Simulation summary

Q: What does r2SCAN+rVV10 give for Cs3Lu7Se12 (Pnnm, No. 58)?
A: The net magnetization is 0.00 μ_B/atom.

Task: estimate the r2SCAN+D3 result for SiH4 (I-43m, No. 217).
Answer: crystal lattice energy 18.4 kJ mol⁻¹